Within PBE, the (010) IrNbGe surface (Pnma) (slab thickness = 7.8 Å) is found to have a mean nearest-neighbour (NN) spacing of 2.520 Å, a distance between the top and bottom atomic planes of the slab of 6.835 Å and a shortest interatomic contact of 2.434 Å.